Computed values

DFT-r2SCAN run on SrCu2O2 (I41/amd) finished: electron-phonon coupling λ with 0.05 electrons per atom in r2SCAN = 1.25, logarithmic mean energy of the phonons that couple with 0.05 electrons per atom in r2SCAN = 5.7 meV, superconducting temperature by anisotropic theory with 0.05 electrons per atom in r2SCAN = 6.4 K, superconducting temperature with 0.05 electrons per atom in r2SCAN = 5.9 K
DFT-r2SCAN run on Sr3SiO (Pnma, no. 62) finished: electron-phonon coupling λ with 0.05 electrons per atom in r2SCAN = 0.178, logarithmic mean energy of the phonons that couple with 0.05 electrons per atom in r2SCAN = 13.5 meV, superconducting temperature by anisotropic theory with 0.05 electrons per atom in r2SCAN = 0.0 K, superconducting temperature with 0.05 electrons per atom in r2SCAN = 0.0 K